compound & space group & system & theory & remark & result \\
\hline
Cr$_{2}$RhN & R3m & (11-20) surface, 5.4-Å-thick slab & HSE06 hybrid DFT & doubtful & WF 4.5 eV \\
Ag$_{3}$Al$_{5}$ & Cm & (010) surface, 5.8-Å-thick slab & PET-OMat-S (machine-learned potential) & - & surface energy γ 0.8 J m⁻² \\